crystal; space group; case; method; remark; ionization potential [eV]
LaTaON2; Fmmm; (001) surface, ending in LaN over TaON, from the bulk band edges; r2SCAN; -; 2.77
monoclinic Cu3PSe3S(0 0 1) surface; Cm; top layer a half-occupied layer of Cu, then Se, from the bulk band edges; HSE06; -; 5.13
cubic LaNiSb(1 1 1) surface; F-43m; top layer Sb, then Ni, from the bulk band edges; r2SCAN; -; 5.34
tetragonal Mg2SnSiAs4(1 1 0) surface; I-4; top layer As, then MgSn, from the bulk band edges; HSE06; -; 5.52
triclinic C16H20Cl2FeMnN6O2(0 1 0) surface; P-1; top layer H, then N, from the bulk band edges; r2SCAN+rVV10; -; 4.84
tetragonal Mn4OF6(2 0 1) surface; P4_2/nmc; top layer 3 F, then O, 3 F and 4 Mn, from the bulk band edges; r2SCAN+U; -; 5.73
orthorhombic Sc2SeS2(0 1 0) surface; Immm; top layer Sc2SeS2, then Sc2SeS2, from the bulk band edges; r2SCAN; -; 5.94
orthorhombic TlP5(0 1 0) surface; Pmc2_1; top layer Tl, then P, from the bulk band edges; r2SCAN; -; 4.84
α-Li3AlH6(01-12) surface; -; top layer LiH2, then Li, from the bulk band edges; HSE06; -; 5.48
tetragonal Ag2BeSiS4(1 1 2) surface; I-4; top layer a half-occupied layer of S, then Ag2BeSi, from the bulk band edges; HSE06; -; 6.54
Co2V2O5(SeO3)2; P21/m; (10-2) surface, ending in 2 O (out of V2O2) over O, 2 V (out of V2O2), 4 O, Co2O, Se, O, O2Se, O2Se, O, Se, Co2O, 4 O and V2O2, from the bulk band edges; HSE06; -; 8.40
tetragonal LiErO2(1 0 3) surface; -; top layer Li, then O and O, from the bulk band edges; HSE06; 4f levels left out; 6.26
GdBi2O4Cl; P4/mmm; (102) surface, ending in O over O and Bi, from the bulk band edges; HSE06; -; 6.44
orthorhombic PbSnS3(1 0 0) surface; Pnma; top layer Pb, then S (out of SnS), S, Sn (out of SnS), S, Pb and S, from the bulk band edges; r2SCAN+rVV10; -; 4.38
hexagonal YScO3(10-11) surface; P6_3/mmc; top layer a half-occupied layer of Y, then 2 O, from the bulk band edges; HSE06; -; 5.51
orthorhombic Ba4B2ON4(1 0 0) surface; Cmce; top layer Ba, then BN2, from the bulk band edges; r2SCAN; -; 3.06
trigonal BaSrAg2P2(0001) surface; P-3m1; top layer a half-occupied layer of Ba, then AgP, from the bulk band edges; HSE06; The ionisation energy lies outside the usual range, so it may be wrong; 1.24
monoclinic SrFeTeO6(0 0 1) surface; C2; top layer a half-occupied layer of Sr, then O, from the bulk band edges; HSE06; -; 4.79
monoclinic TiGe2O6(1 1 -1) surface; C2/c; top layer O, then Ge, from the bulk band edges; HSE06; -; 9.41
orthorhombic NaUO2(BO3); Pbcm; (0 1 0) slab, top layer O, then U, from the bulk band edges; HSE06; -; 7.67
beta-SrCN2(01-12) surface; -; top layer N, then SrC, from the bulk band edges; r2SCAN; -; 4.65
rhombohedral KGdS2(0001) surface; R-3m; top layer a half-occupied layer of K, then S, from the bulk band edges; r2SCAN+rVV10; -; 2.19
triclinic C7H9Cl4Hg2NO(-1 1 1) surface; P-1; top layer H, then H and H, from the bulk band edges; HSE06; -; 7.42
monoclinic Ba2Ti3O8(3 1 -1) surface; C2/m; top layer O, then O and Ti, from the bulk band edges; HSE06; -; 6.61